Computed values

Calculations on an O atom (bonded to 1 Ga and 2 Zn; 3.70 Å from the defect) at an O vacancy holding one H (charge -1; as H on metal; the missing O was bonded to 1 In, 1 Ga and 1 Zn; nearest metals Zn at 1.7 Å, Ga at 1.7 Å, In at 2.3 Å, In at 2.8 Å and Zn at 3.2 Å) in amorphous oxide with a metal composition of In:Ga:Zn = 2:1:3 with r²SCAN (remark: not checked against measurements; a learned potential made the glass; it may ionize in a larger cell; metals trap two of the electrons, and in HSE06 such forms are almost never as stable as charge +1; without the cell's charged background, about 0.2 eV higher per unit of positive charge; with the core hole its sign may differ) yield an initial-state contribution to the O 1s binding energy shift from the average over O atoms in the defect-free film of -0.28 eV and an initial-state contribution to the O 1s binding energy shift, referenced to the same atom with no defect present of -0.06 eV.
With r²SCAN, we obtain for an O atom (bonded to 3 In and 1 Ga; 3.06 Å from the defect) at interstitial H (charge +1; as a hydroxyl; nearest metals Ga at 2.5 Å, In at 2.6 Å, Ga at 2.7 Å, Ga at 2.8 Å and In at 3.2 Å) in amorphous ternary oxide containing indium and gallium in a mole ratio of 1 to 2 (remark: not checked against measurements; a learned potential made the glass; without the cell's charged background, about 0.2 eV higher per unit of positive charge; with the core hole its sign may differ) an initial-state contribution to the O 1s binding energy shift from the average over O atoms in the defect-free film of 0.32 eV and an initial-state contribution to the O 1s binding energy shift, referenced to the same atom with no defect present of 0.14 eV.
With r²SCAN, we obtain for an O atom (bonded to 3 In and 1 Ga; 3.99 Å from the defect) at an O vacancy (charge 0; the missing O was bonded to 4 In; nearest metals In at 1.8 Å, In at 1.9 Å, In at 2.4 Å, In at 2.5 Å and Ga at 3.5 Å) in amorphous In-Ga oxide (In:Ga = 2:1) (remark: not checked against measurements; a learned potential made the glass; with the core hole its sign may differ) an initial-state contribution to the O 1s binding energy shift from the average over O atoms in the defect-free film of -0.02 eV and an initial-state contribution to the O 1s binding energy shift, referenced to the same atom with no defect present of -0.01 eV.
With r²SCAN, we obtain for an O atom (bonded to 1 Ga and 3 Zn; 2.47 Å from the defect) at an O vacancy with one H 4.2 Å away (charge -1; as H on metal; the missing O was bonded to 1 Ga and 3 Zn; the metals nearest to the vacant site are Zn at 1.4 Å, Zn at 1.4 Å, Zn at 1.6 Å, Zn at 3.4 Å and Zn at 3.4 Å) in amorphous oxide with a metal composition of In:Ga:Zn = 1:3:6 (remark: not checked against measurements; a learned potential made the glass; metals trap two of the electrons, and in HSE06 such forms are almost never as stable as charge +1; without the cell's charged background, about 0.2 eV higher per unit of positive charge; with the core hole its sign may differ) an initial-state contribution to the O 1s binding energy shift from the average over O atoms in the defect-free film of -0.21 eV and an initial-state contribution to the O 1s binding energy shift, referenced to the same atom with no defect present of -0.35 eV.
Calculations on an O atom (bonded to 2 In and 1 Ga; 3.72 Å from the defect) at an O vacancy (charge +2; the missing O was bonded to 4 In; nearest metals In at 2.2 Å, In at 2.4 Å, In at 2.6 Å, Ga at 2.7 Å and In at 2.8 Å) in amorphous oxide with a metal composition of In:Ga:Zn = 2:3:1 with r²SCAN (remark: not checked against measurements; a learned potential made the glass; without the cell's charged background, about 0.2 eV higher per unit of positive charge; with the core hole its sign may differ) yield an initial-state contribution to the O 1s binding energy shift from the average over O atoms in the defect-free film of -0.14 eV and an initial-state contribution to the O 1s binding energy shift, referenced to the same atom with no defect present of 0.02 eV.
With r²SCAN, we obtain for an O atom (bonded to 2 In, 1 Ga and 1 Zn; 3.24 Å from the defect) at an O vacancy holding one H (charge +1; as H on metal; the missing O was bonded to 1 In, 2 Ga and 1 Zn; nearest metals Ga at 1.8 Å, Zn at 1.8 Å, In at 2.2 Å, Ga at 2.9 Å and In at 3.7 Å) in amorphous oxide with a metal composition of In:Ga:Zn = 2:1:1 (remark: not checked against measurements; a learned potential made the glass; without the cell's charged background, about 0.2 eV higher per unit of positive charge; with the core hole its sign may differ) an initial-state contribution to the O 1s binding energy shift from the average over O atoms in the defect-free film of 0.23 eV and an initial-state contribution to the O 1s binding energy shift, referenced to the same atom with no defect present of -0.27 eV.
With r²SCAN, we obtain for an O atom (bonded to 1 In and 3 Zn; 3.50 Å from the defect) at an O vacancy holding two H (charge +2; as one H on metal and a hydroxyl; the missing O was bonded to 1 In and 3 Zn; nearest metals In at 1.9 Å, Zn at 2.2 Å, Zn at 2.2 Å, Zn at 2.3 Å and In at 3.3 Å) in amorphous ternary oxide containing indium and zinc in a mole ratio of 1 to 3 (remark: not checked against measurements; a learned potential made the glass; without the cell's charged background, about 0.2 eV higher per unit of positive charge; with the core hole its sign may differ) an initial-state contribution to the O 1s binding energy shift from the average over O atoms in the defect-free film of -0.02 eV and an initial-state contribution to the O 1s binding energy shift, referenced to the same atom with no defect present of -0.11 eV.
Calculations on an O atom (bonded to 3 In and 1 Zn; 2.60 Å from the defect) at an O vacancy with one H 3.7 Å away (charge +1; as H on metal; the missing O was bonded to 3 In and 1 Zn; the metals nearest to the vacant site are Zn at 1.6 Å, In at 2.1 Å, In at 2.6 Å, Zn at 3.0 Å and In at 3.0 Å) in amorphous oxide with a metal composition of In:Ga:Zn = 5:1:3 with r²SCAN (remark: not checked against measurements; a learned potential made the glass; without the cell's charged background, about 0.2 eV higher per unit of positive charge; with the core hole its sign may differ) yield an initial-state contribution to the O 1s binding energy shift from the average over O atoms in the defect-free film of 0.31 eV and an initial-state contribution to the O 1s binding energy shift, referenced to the same atom with no defect present of 0.43 eV.